Simulation summary

Within PBE, BaSrHf2O6 (P4/mmm, no. 123) (+2% uniaxial strain parallel to [110]) (remark: doubtful: the cells may differ in a second way, such as a distortion that only some of them made, so their differences needn't come from the stated change) is found to have a harmonic mean of the directional hole effective masses of 1.295 m_e, a strain energy of 2.801 meV/atom and a tension-positive uniaxial stress of 5.074 GPa. LuAl2GaO6 (R3, no. 146) was studied in r2SCAN, where its calculated direct band gap equals 5.204 eV. Mo2SSeTe2 (P3m1, no. 156) (+1.5% biaxial (0001) strain at constant perpendicular cell length) was studied in HSE06@PBE (remark: doubtful: the step to a band edge, which was taken from another method's bands, may not hold here), where its calculated bandgap energy equals 0.68 eV. Within GFN1-xTB (tight binding), 27R-SiC is found to have a harmonic mean of the directional hole effective masses of 0.926 m_e. Experimentally, SiC (α, hexagonal, P63mc) has a hole mass of 1 m_e.